DFT results

crystal & space group & system & theory & result \\
\hline
β-TiAl$_2$O$_5$ & Cmcm & substitutional Cr on the Al site, 8.33% Cr & HSE06 & unit cell dimension a 3.607 Å; length of lattice vector b 9.351 Å; c lattice constant 9.650 Å; doped-site bond distance d$_{avg}$, averaged over the 6 nearest neighbours 1.968 Å; relative change in volume per atom 0.702 % \\
HfSb2 & P4/nmm & - & r2SCAN & unit cell dimension a 4.131 Å; c lattice constant 8.520 Å; mass per unit volume 9.640 g/cm3; ⟨d$_{NN}$⟩ 2.980 Å; mean bond length at the Sb site for 5-fold coordination 3.010 Å \\
BaPd4B & Pnma & Pt substituting for Pd (11-fold site), 1 in 16 & r2SCAN & unit cell dimension a 6.147 Å; length of lattice vector b 5.642 Å; c lattice constant 12.04 Å; mean separation between the doped site and its nearest neighbour (NN) 2.125 Å; relative change in volume per atom -0.038 % \\
Ga$_2$Sc$_5$Te & Fmmm & substitutional Al on the Ga site, 1 in 8 & PBEsol & unit cell dimension a 10.48 Å; length of lattice vector b 10.42 Å; c lattice constant 12.16 Å; doped-site bond distance d$_{avg}$, averaged over the 9 nearest neighbours 2.837 Å; relative change in volume per atom 0.224 % \\
AlCo$_3$Nb$_2$ & P6$_3$/mmc & - & r2SCAN & unit cell dimension a 4.879 Å; c lattice constant 7.576 Å; mass per unit volume 8.285 g/cm3; ⟨d$_{NN}$⟩ 2.481 Å; mean bond length at the Co site for 12-fold coordination 2.608 Å \\
Ge$_4$Si$_3$ & Imm2 & substitutional As on the Si site (site 2 of 6), 16.7% As & r2SCAN & unit cell dimension a 3.983 Å; length of lattice vector b 3.983 Å; c lattice constant 38.69 Å; doped-site bond distance d$_{avg}$, averaged over the 4 nearest neighbours 2.464 Å; relative change in volume per atom 1.721 % \\
Fe$_2$BaC$_2$ & I4/mmm & - & r2SCAN & unit cell dimension a 3.503 Å; c lattice constant 11.24 Å \\
W3MoSe7Te & Pm & - & r2SCAN+D3(BJ) & unit cell dimension a 5.756 Å; length of lattice vector b 3.328 Å; c lattice constant 13.26 Å \\
Au$_2$Ni$_2$Y$_3$ & P-1 & - & r2SCAN & unit cell dimension a 3.821 Å; length of lattice vector b 5.645 Å; c lattice constant 7.755 Å; mass per unit volume 8.793 g/cm3; ⟨d$_{NN}$⟩ 2.634 Å; mean bond length at the Y site for 8-fold coordination 3.000 Å \\
HfSSe & P2$_1$/m & - & r2SCAN+D3(BJ) & unit cell dimension a 6.076 Å; length of lattice vector b 3.683 Å; c lattice constant 12.74 Å; mass per unit volume 6.744 g/cm3; ⟨d$_{NN}$⟩ 2.567 Å; β (conventional cell) 90.83 deg \\
Co$_3$Mo$_2$Si$_4$ & Imm2 & - & r2SCAN & unit cell dimension a 3.846 Å; length of lattice vector b 11.59 Å; c lattice constant 5.466 Å; mass per unit volume 6.556 g/cm3; ⟨d$_{NN}$⟩ 2.340 Å; mean bond length at the Co site for 8-fold coordination 2.363 Å \\
pyrite-type PdN$_2$ & Pa-3 & substitutional Sn on the Pd site, 1 in 16 & r2SCAN & unit cell dimension a 5.004 Å \\
rock-salt ZrC & Fm-3m & substitutional Cd on the Zr site, 12.5% Cd & r2SCAN & unit cell dimension a 4.728 Å; doped-site bond distance d$_{avg}$, averaged over the 6 nearest neighbours 2.448 Å; relative change in volume per atom 1.043 % \\
NbHf$_4$C$_2$N$_3$ & Cm & substitutional H on the C site (site 1 of 2), 1 in 6 & r2SCAN & unit cell dimension a 10.16 Å; length of lattice vector b 4.530 Å; c lattice constant 7.181 Å; doped-site bond distance d$_{avg}$, averaged over the 6 nearest neighbours 2.295 Å; relative change in volume per atom -0.606 % \\
Ni$_2$MgO$_4$ & Cmcm & substitutional Ge on the Ni site, 1 in 12 & r2SCAN & unit cell dimension a 2.863 Å; length of lattice vector b 9.331 Å; c lattice constant 9.344 Å; doped-site bond distance d$_{avg}$, averaged over the 6 nearest neighbours 1.900 Å; relative change in volume per atom 1.196 % \\
Fe$_2$Te$_3$Se & Pm & substitutional Mn on the Fe site (next to 2 Se and 4 Te), 1 in 8 & r2SCAN & unit cell dimension a 5.185 Å; length of lattice vector b 3.820 Å; c lattice constant 6.157 Å; doped-site bond distance d$_{avg}$, averaged over the 6 nearest neighbours 2.564 Å; relative change in volume per atom 1.331 % \\
SnSi$_3$Ge$_4$ & Fmm2 & - & r2SCAN & unit cell dimension a 8.044 Å; length of lattice vector b 16.07 Å; c lattice constant 11.36 Å \\
Cs$_2$TaSI$_5$ & I4mm & - & r2SCAN & unit cell dimension a 8.099 Å; c lattice constant 11.79 Å \\
Ag$_2$Pd$_9$Mo & P4/mmm & - & r2SCAN & unit cell dimension a 3.932 Å; c lattice constant 11.85 Å \\
hexagonal WSi$_2$ & P6$_2$22 & substitutional Ru on the Si site, 5.56% Ru & r2SCAN & unit cell dimension a 4.646 Å; c lattice constant 6.510 Å; doped-site bond distance d$_{avg}$, averaged over the 10 nearest neighbours 2.617 Å; relative change in volume per atom 1.368 % \\
Mn$_3$LiS$_4$F$_2$ & P-3m1 & substitutional Se on the S site (3-fold site), 1 in 12 & rVV10 & unit cell dimension a 3.443 Å; c lattice constant 15.87 Å; doped-site bond distance d$_{avg}$, averaged over the 3 nearest neighbours 2.506 Å; relative change in volume per atom 1.128 % \\
VNiO$_4$ & Imma & substitutional Sn on the vanadium site, 1 in 6 & r2SCAN & unit cell dimension a 5.771 Å; length of lattice vector b 6.183 Å; c lattice constant 6.537 Å; doped-site bond distance d$_{avg}$, averaged over the 6 nearest neighbours 2.035 Å; relative change in volume per atom -0.449 % \\
β-MoGe$_2$ & - & substitutional Mn on the Ge site, 5.56% Mn & PBEsol & unit cell dimension a 3.288 Å; c lattice constant 8.224 Å; doped-site bond distance d$_{avg}$, averaged over the 10 nearest neighbours 2.692 Å; relative change in volume per atom -0.089 % \\
V3Mo3B4 & C2 & Ti substituting for V (6-fold site), 1 in 9 & r2SCAN & unit cell dimension a 8.250 Å; length of lattice vector b 8.291 Å; c lattice constant 3.106 Å; doped-site bond distance d$_{avg}$, averaged over the 6 nearest neighbours 2.327 Å; relative change in volume per atom 0.739 % \\